First-principles data

Cu9Sn2Rh (space group Immm) by optB86b-vdW → density of states within about 0.4 eV of the Fermi level 0.432 states/eV per atom
titanium trialuminide (TiAl3) (space group Fmmm) by BEEF-vdW → density of states within about 0.4 eV of the Fermi level 0.474 states/eV per atom